Task: estimate the r²SCAN result for HgMo2F6 [Fm-3m].
Answer: energy of formation -2.16 eV per atom

Task: estimate the HSEsol result for BeGaBS4 [P222].
Answer: energy of formation -0.75 eV per atom

Q: What does r²SCAN give for NaCaCd4 [F-43m]?
A: The energy of formation is -0.24 eV per atom.

Q: What does GGA-PBE give for TiTa2V6 [I41/amd]?
A: The energy of formation is -0.04 eV per atom.

Task: estimate the r²SCAN+rVV10 result for RbLuMnTe3 [Cmcm].
Answer: energy of formation -1.25 eV per atom

Q: What does r²SCAN give for LuB3C3 [Pm-3n]?
A: The energy of formation is -0.05 eV per atom.

Q: What does HSE06 give for ZnMn2O4 [I41/amd]?
A: The energy of formation is -1.85 eV per atom.
In the lab, ZnMn2O4 (I41/amd) shows a formation enthalpy of -1337 kJ/mol (hetaerolite, 298.15 K).

Task: estimate the r²SCAN+D3 result for Ca(OH)2·5H2O [P1].
Answer: energy of formation -1.29 eV per atom